First-principles data

Calculations on the reaction Hf(NMe2)4 → C8H23HfN4* + H* (by C-H scission; Hf(NMe2)4 = tetrakis(dimethylamido)hafnium) at a full inhibitor layer of pentanenitrile (bound by BuCN → C5H8N* + ½ H2; 2.5 per nm²), less one molecule per cell, on bare Ru(0001) slab (lateral cell area: 1.57 nm²) with r²SCAN+rVV10 (remark: not checked against measurements; no path to this product was searched) yield an energy change of reaction from isolated reactants to adsorbed products of -2.41 eV.
Calculations on the reaction [C6H6N]* + HfCl4 → Cl* + [C6H6N]HfCl3 at a full inhibitor layer of aniline (bound by aniline + OH* → C6H6N* + H2O; 4.6 per nm²) on (-111) facet of monoclinic HfO2 bearing 2.3 terminal and 2.3 bridging hydroxyl (OH) groups per square nanometer (lateral cell area: 1.31 nm²) with r²SCAN+rVV10 (remark: not checked against measurements; a higher saddle may lie on the way; an unconfirmed saddle) yield a saddle-point energy relative to the isolated reactants of 2.33 eV and a surface reaction barrier starting from the adsorbed state of 2.70 eV.
With optB88-vdW//r²SCAN+rVV10, we obtain for the reaction [C6H5O]* + Ru(EtCp)2 → EtCp* + [C6H5O]Ru(EtCp) (Ru(EtCp)2 = bis(ethylcyclopentadienyl)ruthenium) at a full inhibitor layer of phenol (bound by phenol + OH* → C6H5O* + H2O; 4.1 per nm²) on amorphous SiO2 with 4.1 OH/nm² (lateral cell area: 1.45 nm²) (remark: not checked against measurements; from a constrained structure, not a true saddle; one patch of a glass that a learned potential made; the slab has a lower form) a saddle-point energy relative to the isolated reactants of 4.49 eV and a surface reaction barrier starting from the adsorbed state of 5.65 eV.
With optB88-vdW//r²SCAN+rVV10, we obtain for (1,3-cyclohexadiene)(p-cymene)ruthenium adsorbed on a full inhibitor layer of acetic acid (bound by AcOH → C2H3O2* + ½ H2; 5.6 per nm²), less one molecule per cell, on bare TiN(100) (1.78 nm² cell) (remark: not checked against measurements) a molecular adsorption energy, E(surface + molecule) − E(surface) − E(molecule) of -1.27 eV.
Calculations on bis(ethylcyclopentadienyl)ruthenium adsorbed on W(110), with half a layer of O in threefold hollows (2×1) (1.13 nm² cell) with optB88-vdW//r²SCAN+rVV10 (remark: not checked against measurements) yield a molecular adsorption energy, E(surface + molecule) − E(surface) − E(molecule) of -1.07 eV.